Crystal & Space group & Case & Functional & Remark & Result \\
\hline
excess Ru atom in non-crystalline Ru₃₇Ta₃₇N₂₆ & - & starting positions at the largest voids, after relaxation, mean over sites & r2SCAN & not checked against measurements; a learned potential made the glass & solution energy with respect to elemental bulk Ru 1.14 eV \\
hexagonal tantalum disilicide (TaSi₂) & P6₂22, No. 180 & substitutional nickel impurity at the tantalum site (NiTa) & r2SCAN & not checked against measurements & dissolution energy of Ni with elemental bulk Ni and Ta as reference states 2.47 eV \\
one Cu interstitial in phosphorus-doped silica glass with one P per eight Si & - & charge state +1, EF at midgap, averaged over the lowest-energy site of each cell & DD-PBE0 on r2SCAN geometries & not checked against measurements; the glass is a bond-switching model & solution energy with a gas-phase Cu atom as reference -2.60 eV \\
cubic tungsten mononitride (WN) & Pm3̄m, No. 221 & substitutional silver impurity at the tungsten site (AgW) & RPBE on r2SCAN geometries & not checked against measurements & dissolution energy of Ag with elemental bulk Ag and W as reference states 4.47 eV \\
hexagonal zirconium diboride (ZrB₂) & P6/mmm, No. 191 & substitutional molybdenum impurity at the zirconium site (MoZr) & RPBE on r2SCAN geometries & not checked against measurements; may not be converged with the cell's size & dissolution energy of Mo with elemental bulk Mo and Zr as reference states 2.33 eV \\
trigonal diniobium nitride (Nb₂N) & P3̄1m, No. 162 & substitutional aluminum impurity at the nitrogen site (AlN), most favorable crystallographically distinct site, rich conditions limited only by the pure elements or spontaneous vacancies, no other intermetallics or compounds included & r2SCAN & not checked against measurements & solution energy of Al under Nb-rich conditions, relative to bulk Al 3.40 eV; solution energy of Al under N-rich conditions, relative to bulk Al 6.55 eV \\
Ta₂O₅ with an amorphous structure & - & one He atom, site of lowest insertion energy in one supercell, nearest atom of the unperturbed glass 2.79 Å from its center, tightest contact He–O 2.80 Å & r2SCAN on r2SCAN+rVV10 geometries & not checked against measurements; a learned potential made the glass & E_sol (vs. free gas, < 0 if bound) 0.02 eV \\
tetragonal copper dialuminide (CuAl₂) & I4/mcm, No. 140 & substitutional silver impurity at the aluminum site (AgAl) & optB86b-vdW on r2SCAN geometries & not checked against measurements & dissolution energy of Ag with elemental bulk Ag and Al as reference states 0.59 eV \\
HfO₂ with an amorphous structure & - & one Ar atom, site of lowest insertion energy in one supercell, nearest atom of the unperturbed glass 2.48 Å from its center, tightest contact Ar–O 2.66 Å & PBE0-D3(BJ) on r2SCAN+rVV10 geometries & not checked against measurements; a learned potential made the glass & E_sol (vs. free gas, < 0 if bound) 0.83 eV \\
one excess Ge atom in methyl-terminated silicate glass (SiCOH) having 2 methyl groups per 3 Si atoms & - & charge state 0, averaged over the lowest-energy site in each cell & DD-PBE0 on r2SCAN geometries & not checked against measurements; the glass is a bond-switching model & solution energy with a gas-phase Ge atom as reference -1.76 eV \\
one excess Cd atom in methyl-terminated silicate glass (SiCOH) having 2 methyl groups per 3 Si atoms & - & charge state 0, averaged over the lowest-energy site in each cell & r2SCAN+rVV10 on r2SCAN geometries & not checked against measurements; the glass is a bond-switching model & solution energy with respect to elemental bulk Cd 1.03 eV; solution energy with a gas-phase Cd atom as reference -0.30 eV \\
cubic cobalt disilicide (CoSi₂) & Fm3̄m, No. 225 & substitutional aluminum impurity at the cobalt site (AlCo) & r2SCAN & not checked against measurements & dissolution energy of Al with elemental bulk Al and Co as reference states 2.26 eV \\